First-principles data

Formula & Space group & Case & Method & Remark & Specific surface energy [J/m^2] \\
\hline
Zr₄NiGa & I422 & (100) surface, film thickness 6.7 Å & LDA & doubtful: it includes the strain energy of another functional's geometry & 2.04 \\
Mo2RhNi & Pmmm & (110) surface, 4.4 Å film & PBEsol & - & 2.58 \\
L12-ordered AgCu₃ & - & (111) surface, film thickness 6.4 Å & WC & doubtful: it includes the strain energy of another functional's geometry & 1.41 \\
lanthanum diarsenide & P2₁/c & (001) surface, film thickness 20.3 Å & LDA & - & 1.15 \\
ordered Ta₀.₅Nb₀.₅C & I4₁/amd & (001) surface, film thickness 8.9 Å & PBEsol & - & 1.77 \\
tetragonal scheelite BiVO4 & I41/a & (101) surface, 14.0 Å film & PBEsol & - & 0.45 \\
MnAlSi & I4mm & (110) surface, film thickness 8.5 Å & PBEsol & - & 2.05 \\
Au8AgIn2 & Immm & (001) surface, 17.7 Å film & PET-MAD-S 1.6 (machine-learned potential) & - & 0.90 \\